Simulation summary

With ωB97X-D3(BJ), we obtain for gaseous ReO2(OMe)⁻ (doublet, anion of: methoxodioxorhenium) a net Hirshfeld charge on the Re atom of 0.24 e, a q_Hirshfeld of each terminal O on the central Re of -0.46 e, a q_Hirshfeld(OMe) of -0.33 e, a Hirshfeld spin population ρ_spin(Re) of 0.83, a Hirshfeld atomic spin population of each lone oxygen atom on the central rhenium of 0.04 and a Hirshfeld ρ_spin(OCH₃) of 0.09.
Calculations on the reaction OH* → H* + O* on Si-terminated tetragonal MoSi2(112) precovered with 7.3 O per nm² (1.24 nm² cell) with harmonic transition-state theory on optB88-vdW//rev-vdW-DF2 (remark: the same calculation in rev-vdW-DF2 missed its lab check on clean surfaces' barriers; the surface itself rearranges; the layer rearranges into a lower form than its reference; the layer has a lower arrangement that the search missed; counts from the reactant's rearranged layer; may include a further rebuilding of the surface) yield a log10 of the forward rate constant in s⁻¹ at 200 °C of 10.3, a log10 of the forward rate constant in s⁻¹ at 300 °C of 10.8, a log10 of the forward rate constant in s⁻¹ at 400 °C of 11.1 and a base-10 logarithm of the per-site reverse rate constant in s⁻¹ at 300 °C and unit coverages of -0.5.
Calculations on the gas-phase dissociative electron attachment e⁻ + VO2F → VO2⁻ + F with PBE0-D3(BJ)//ωB97X-D3(BJ) (remark: not checked against measurements) yield a reaction threshold energy from thermochemistry at 0 K of 3.50 eV.
Calculations on the gas-phase reaction Ga(NEt2)3 → GaH(NEt2)2 + EtN=CHMe with transition-state theory on PBE0-D3(BJ) (remark: not checked against measurements) yield a log10 of the high-pressure-limit rate constant in s⁻¹ at 200 °C of -5.1, a log10 of the high-pressure-limit rate constant in s⁻¹ at 300 °C of -2.0 and a log10 of the high-pressure-limit rate constant in s⁻¹ at 400 °C of 0.3.
With r2SCAN+rVV10, we obtain for rock salt Zn0.67Mg0.33O with Sr on 8.33% of the cation sites (stress-free, one quasi-random Zn28Mg16Sr4O48 cell) (remark: the same calculation in HSE06 missed its lab check) a computed VBM–CBM gap (counting any defect levels) of 2.39 eV.
With r2SCAN+rVV10//rev-vdW-DF2, we obtain for the reaction TiCpCl2* → TiCl2* + (Cp)* on Al-terminated γ-TiAl(110) (remark: this method puts whole depositions too far uphill; the energy of spin polarization is rev-vdW-DF2's; the slab's lower magnetic state isn't used) a reaction energy at infinite separation of the adsorbed species of 0.96 eV.
With scalar-relativistic Hartree-Fock, we obtain for a free pair of neutral hydrogen and scandium atoms (lowest potential curve found, separated-atom asymptote set to zero) (remark: not checked against measurements) a pair potential V(r) at r = 1.2 Å of 2.147 eV, a pair potential V(r) at r = 1.3 Å of 0.872 eV and a pair potential V(r) at r = 1.4 Å of -0.048 eV.
With DFT-r2SCAN, we obtain for an O atom (bonded to 3 In; 3.89 Å from the defect) at an O vacancy holding two H (charge +2; as one H on metal and a hydroxyl; the missing O was bonded to 1 In, 1 Ga and 2 Zn; nearest metals Ga at 1.9 Å, Zn at 2.1 Å, Zn at 2.5 Å, In at 2.6 Å and Ga at 3.5 Å) in InGaZnO4 quenched into the amorphous state at 3 K ps⁻¹ (remark: such values missed their lab check; a learned potential made the glass; includes a lasting rearrangement of the glass) a ¹⁷O quadrupole coupling constant (C_Q) of 3.37 MHz and an electric field gradient asymmetry parameter of 0.87.
Calculations on tricarbonyl(cycloheptatriene)molybdenum adsorbed on a full inhibitor layer of acetylacetone (enol) (bound by Hacac + OH* → C5H7O2* + H2O; 3.6 per nm²) on amorphous Al2O3 with 7.2 OH per nm² (1.11 nm² cell) with transition-state theory on HSE06-D3(BJ)//r2SCAN+rVV10 (remark: not checked against measurements; one patch of a glass that a learned potential made; the slab has a lower form; with estimated vibrations) yield an Arrhenius activation energy for molecular desorption (250 °C) of 0.60 eV, a log10 of the rate constant for non-dissociative desorption in s⁻¹ at 150 °C of 10.8, a log10 of the rate constant for non-dissociative desorption in s⁻¹ at 250 °C of 12.2 and a log10 of the rate constant for non-dissociative desorption in s⁻¹ at 350 °C of 13.1.
With r2SCAN on r2SCAN+rVV10 geometries, we obtain for the reaction Si-O + HF → Si-F + H-O of one molecule with one Si-O bond in P-doped amorphous SiO2 (PSG) with eight Si atoms for every P atom (simulation cell Si32P4O74) (local geometry of one site selected for a low transition state: Si–O 1.62 Å, Si–O–Si 132°, 4 O nearest neighbours at the attacked Si, 2 Si at the leaving O) (remark: the same calculation in r2SCAN+rVV10 missed its lab check on reaction energies; the glass is a bond-switching model) an E(product) − E(empty glass) − E(free molecule) of -0.47 eV.
With r2SCAN+rVV10, we obtain for the etch step (*O)Si(OH)3 + HCOOH(g) → *OH + Si(OCHO)(OH)3(g) (HCOOH breaking the last Si-O back bond; once the site has reacted with 2 H2O) on hydroxylated (101) face of α-cristobalite (SiO2) bearing 4.9 Q³ silanols per nm² (in-plane cell area of 1.63 nm²) a vacuum-aligned highest occupied level of the product slab, free of gaseous products of -7.86 eV, a slab LUMO energy vs. vacuum after reaction, with any gas-phase product removed of -1.39 eV and a change in outward dipole moment per cell after the reaction step and removal of any gaseous product, relative to the surface before the step of 0.27 e Å.
Calculations on the Rh_Cu defect 3.5 Å beneath the Al-terminated (001) surface of θ-CuAl2 with r2SCAN+rVV10 on rescaled rev-vdW-DF2 geometries (remark: the same calculation in rev-vdW-DF2 missed its lab check on pure metals) yield a formation energy of substitutional Rh on the Cu site (referenced to the elemental solids) of -1.77 eV.
With DFT-r2SCAN, we obtain for amorphous Cu50Ta50 with one copper atom removed (average over sites) (remark: not checked against measurements; a learned potential made the glass; only 2 sites gave a value; sites were chosen for an easy hop of the host's atom) an E_form with bulk Cu as the reference of 1.13 eV.
With r2SCAN + Boltzmann transport with a constant mean free path, we obtain for V3PN [Cmcm] (r2SCAN structure, axes a < c < b) (remark: this method missed its lab check) a 295 K Hall concentration (unsigned, from the mean Hall coefficient) of 3.78 ×10²² cm⁻³ and a μH/λ at 295 K (mean free path λ in nm) of 1.43 cm²/(V s).
With r2SCAN with spin–orbit coupling + Boltzmann transport with a constant mean free path, we obtain for NaLuPd6O8 [Pm-3] (r2SCAN structure) (remark: the same calculation in r2SCAN missed its lab check; it has a gap, or nearly one, in some functional, so may be no metal) a 295 K Hall concentration (unsigned, from the mean Hall coefficient) of 1.12 ×10²² cm⁻³ and a μH/λ at 295 K (mean free path λ in nm) of 0.530 cm²/(V s).
With transition-state theory on rev-vdW-DF2//r2SCAN+rVV10, we obtain for the reaction Ru(tmm)(CO)3 → C7H5O3Ru* + H* (by C-H scission; Ru(tmm)(CO)3 = tricarbonyl(trimethylenemethane)ruthenium) at a full inhibitor layer of thiophene (bound by thiophene → C4H4S*; 2.5 per nm²), less one molecule per cell, on bare Ru(0001) (1.57 nm² cell, gas at 10 Pa) (remark: not checked against measurements; from a constrained structure, not a true saddle; the rate leaves out the wait in a deeper state, so may be far too fast; the top may be a constrained point on the way into the layer; with estimated vibrations) an Arrhenius Ea of the reaction from the adsorbed state at 250 °C of 0.30 eV, a log10 of the forward rate constant from the adsorbed state (s⁻¹) at 250 °C of 10.0, a log10 of the backward rate constant (s⁻¹) at 250 °C of -1.6 and a log10 of the reactive uptake coefficient at 250 °C of -2.2.
Calculations on the wet-etch step in which aqueous HF2⁻ breaks the Ge-O bond of the SiGe oxide model GeF3-OSiH3 (3 added explicit waters, c(etchant) = 1 mol/L, along the associative path) with PBE0-D3(BJ)/SMD//B3LYP-D4 (remark: this method missed its lab check) yield a Gibbs energy ΔG of the post-reactive complex relative to the reactants at infinite separation (25 °C) of -78.0 kJ/mol.
Calculations on the reaction Zr(NMe2)4 → C8H23N4Zr* + H* (by C-H scission; Zr(NMe2)4 = tetrakis(dimethylamido)zirconium) at a full inhibitor layer of bis(dimethylamino)dimethylsilane (bound by SiMe2(NMe2)2 → SiC4H12N* + C2H6N*; 1.3 per nm²), less one molecule per cell, on clean (110) facet of W (10 Pa gas pressure, 1.48 nm² cell) with transition-state theory on optB88-vdW//r2SCAN+rVV10 (remark: not checked against measurements; its electronic state is in doubt; with estimated vibrations) yield a base-10 logarithm of the per-site net rate in s⁻¹ at 150 °C, assuming no competing reactions of 4.2, a base-10 logarithm of the per-site net rate in s⁻¹ at 250 °C, assuming no competing reactions of 4.1 and a base-10 logarithm of the per-site net rate in s⁻¹ at 350 °C, assuming no competing reactions of 4.1.
With r2SCAN+rVV10, we obtain for polar orthorhombic (Pca21) Hf0.5Zr0.5O2 with Y on 3.12% of the cation sites and Ta on 3.12% of the cation sites (stress-free, single Hf15Zr15YTaO64 special quasirandom structure, collective polarization reversal through the Pbcm intermediate with oxygen crossing the cation planes) a transition-state cell volume normalized per cation site of 32.76 Å^3 and a computed VBM–CBM gap (at the transition state) of 4.27 eV.
With r2SCAN+rVV10, we obtain for the removal of one surface atom as SiF(g) on HF-adsorbed Si(100) (θ = 1.7 HF/nm², clean starting surface: p(2×2), buckled dimers) (cell area 1.18 nm²) (remark: not checked against measurements; an upper bound) a ΔE_removal at the most favorable site found, with any ligands drawn from the surface of 6.09 eV.
With ωB97X-D3(BJ), we obtain for gaseous Li(OAc)⁺ (doublet, cation of: (acetato)lithium) a distance from the Li centre to the nearest ligand O atom of 2.050 Å, a maximum centre-to-ligand Li–O distance of 2.102 Å and an oxygen–lithium–oxygen angle of 58 deg.
With a collision-limit estimate on PBE0-D3(BJ), we obtain for the gas-phase reaction Mg(acac)2(NHMe2) → Mg(acac)2 + HNMe2 (acac: acetylacetonato) (remark: not checked against measurements) a maximum possible log10 k∞ at 200 °C, k∞ in s⁻¹ of 10.7, a maximum possible log10 k∞ at 300 °C, k∞ in s⁻¹ of 12.0 and a maximum possible log10 k∞ at 400 °C, k∞ in s⁻¹ of 12.8.
Calculations on a random O atom in amorphous indium zinc oxide with an atomic In:Zn ratio of 1:3 (non-defective) with r2SCAN with half a core hole (remark: such values missed their lab check; a learned potential made the glass) yield an O K-edge XAS centroid (528–548 eV, 1 eV broadening, calibrated to the measured ZnO peak), averaged over the 6 sites bonded to 2 In and 2 Zn of 538.64 eV, an O K-edge XAS centroid (528–548 eV, 1 eV broadening, calibrated to the measured ZnO peak), averaged over the 3 sites bonded to 3 In and 1 Zn of 538.38 eV, an O K-edge XAS centroid (528–548 eV, 1 eV broadening, calibrated to the measured ZnO peak), averaged over the 11 sites bonded to 1 In and 3 Zn of 538.74 eV and a center of gravity of the O K-edge absorption from 528 to 548 eV (mean of the 6 sites coordinated to 4 Zn, 1 eV broadening, energy scale calibrated to the measured ZnO peak) of 538.87 eV.
With DFT-HSE06, we obtain for a Sn atom occupying a Se lattice site (Sn_Se) in cristobalite-like GeSe2 [#122] a most positive stable charge of 2 e and a q_min (lowest stable charge state) of -2 e.